| formula | case | theory | remark | result |
|---|---|---|---|---|
| InGaZnO4 (amorphous, low density, 5.24 g/cm³) | Ga atom (bonded to 4 O; 2.67 Å from the defect) at interstitial H (charge -1; as a hydroxyl; nearest metals Ga at 2.3 Å, Zn at 2.6 Å, Ga at 2.7 Å, Ga at 3.0 Å and In at 3.6 Å) | r2SCAN | such values missed their lab check; a learned potential made the glass; metals trap two of the electrons, and in HSE06 such forms are almost never as stable as charge +1 | quadrupole coupling C_Q of ⁷¹Ga -25.5 MHz; field-gradient asymmetry η 0.69 |
| amorphous oxide with a metal composition of In:Ga:Zn = 1:3:2 | Ga atom (bonded to 4 O; 1.73 Å from the defect) at an O vacancy (charge +2; the missing O was bonded to 3 Ga; nearest metals Ga at 1.7 Å, Ga at 1.9 Å, Zn at 3.1 Å, Zn at 3.3 Å and Ga at 3.4 Å) | r2SCAN | such values missed their lab check; a learned potential made the glass; includes a lasting rearrangement of the glass | quadrupole coupling C_Q of ⁷¹Ga 19.5 MHz; field-gradient asymmetry η 0.69 |
| amorphous Ga2O3 (a-Ga2O3) | Ga atom (bonded to 5 O; 2.54 Å from the defect) at interstitial H (charge -1; as a hydroxyl; nearest metals Ga at 2.4 Å, Ga at 2.4 Å, Ga at 2.5 Å, Ga at 2.8 Å and Ga at 3.2 Å) | LAK on r²SCAN geometries | such values missed their lab check; a learned potential made the glass; metals trap two of the electrons, and in HSE06 such forms are almost never as stable as charge +1; includes a lasting rearrangement of the glass | quadrupole coupling C_Q of ⁷¹Ga 14.3 MHz |